1. H at an interstitial site in low-density amorphous InGaZnO4, ρ = 5.24 g cm⁻³, number of atoms: 168, sample index: 4, Fermi level: CBM, reference: ½H2: HSE06 (relaxed in HSE06) (remark: a learned potential made the glass; the activation energy is too high, to judge by measurements) ΔE_f(min) + ΔE_m(long-range) for charge state +1 0.40 eV